Computed values

We ran PBEsol on MgLiSeCl (R3m) and found that its wavenumber of the lowest-lying optical phonon at the Brillouin zone centre (negative if imaginary) is 64.71 cm^-1, its average lattice thermal conductivity at 300 K is 4.954 W/mK, its lattice thermal conductivity perpendicular to the c axis at 300 K is 5.514 W/mK, its κ_L along the c axis at 300 K is 3.834 W/mK, its direction-averaged lattice contribution to the thermal conductivity at 300 K with every element isotopically pure is 5.079 W/mK and its ⟨ε_∞⟩ is 3.539.
When thortveitite-type Sc2Ge2O7 (C2/m) ((100)-plane biaxial strain: +3%) is calculated with HSE06+BSE, the E_b^exc of the direct-exciton ground state is 0.922 eV, the lowest optically allowed excitonic transition energy is 5.193 eV and the index of refraction at 589 nm (excitons included) is 1.960. Experiment gives unstrained Sc2Ge2O7 (C2/m) a refractive index of 1.847.
When AlGa2B2N5 (Imm2) (at p = 4 GPa) is calculated with r2SCAN+rVV10, the distance from Al to its farthest first-shell neighbor is 1.868 Å and the ΔV/V is -1.518 %.
When Ag3SbO4 (P-43n) is calculated with r²SCAN, the mass density is 6.861 g/cm3, the average nearest-neighbor distance ⟨d_NN⟩ is 2.072 Å, the lattice parameter a is 6.271 Å and the mean bond length at the Sb site for 4-fold coordination is 1.898 Å.
When ZrLi3NaSe4 (P-43m) is calculated with r²SCAN, the m_h* (harmonic average over directions) is 1.707 m_0.
When HgAg3Ti4 (I4/mmm) is calculated with MACE-MPA-0 (machine-learned potential), the bulk modulus B is 112 GPa.
We ran LDA on Sn4S5Se3 (Pm) and found that its m_h* (harmonic average over directions) is 0.599 m_0.
When PbHf2C MAX phase ((0001)-plane biaxial strain: +0.75%) is calculated with r²SCAN, the cell volume per atom is 18.1 A^3/atom.
When VB2 (R-3m) (uniaxial strain ε = -1.6% along [0001]) is calculated with WC, the D(E) averaged from about 0.2 eV below to about 0.2 eV above E_F is 0.194 states/eV per atom.
When Al2BaSe2Te2 (Cccm) (uniaxial strain ε = +2% along [100]) is calculated with HSE06, the computed energy gap is 2.87 eV.
When Al3GaP2Sb2 (P-4m2) is calculated with rev-vdW-DF2 (remark: without LO-TO splitting), the highest optical phonon frequency at Γ is 395 cm^-1.
We ran PBEsol on Ti2ZrTaN4 (Pmm2) and found that its bulk modulus B is 297 GPa.
We ran r²SCAN on ZnSr2BaSi2O8 (P-3m1) ((11-20)-plane biaxial strain: -0.75%) and found that its strain along the (11-20) plane normal is 0.579 %.
We ran r2SCAN+D3(BJ)-ATM on SrRhSn (P4/nmm) and found that its D(E) averaged from about 0.4 eV below to about 0.4 eV above E_F is 0.708 states/eV per atom.
We ran LDA on Al4C2SSe (I-4) and found that its m_h* (harmonic average over directions) is 0.439 m_0.
When GaAlB2As4 (Amm2) is calculated with MACE-MPA-0+D3(BJ) (machine-learned potential) (remark: without LO-TO splitting), the highest optical phonon frequency at Γ is 418 cm^-1.
When Cu6SnWSe8 (F-43m) is calculated with B3LYP+SOC, the computed energy gap is 1.30 eV.
We ran HSE06 on Ir6SiGe (I-42m) (+2.25% [001] uniaxial strain, lateral dimensions fixed) and found that its wavenumber of the lowest-lying optical phonon at the Brillouin zone centre (negative if imaginary) is 62.91 cm^-1.
When AgAlGeSe4 (I-4) is calculated with r²SCAN, the cell volume per atom is 25.5 A^3/atom.
We ran PBEsol on ZnIrTaMg (F-43m) and found that its cell volume per atom is 15.4 A^3/atom.
We ran r2SCAN+rVV10 on Pd3CdMgSi (R3m) (uniaxial strain ε = +0.8% along [1-100]) and found that its D(E) averaged from about 0.2 eV below to about 0.2 eV above E_F is 0.197 states/eV per atom.
We ran LDA on KHSe (R3m) and found that its computed E_g (direct) is 2.538 eV.
We ran HSEsol on W4InAlCu2O16 (C2) and found that its computed energy gap is 2.17 eV.
We ran PBEsol on ZnZr3N (Pmmm) (remark: without LO-TO splitting) and found that its highest optical phonon frequency at Γ is 613 cm^-1.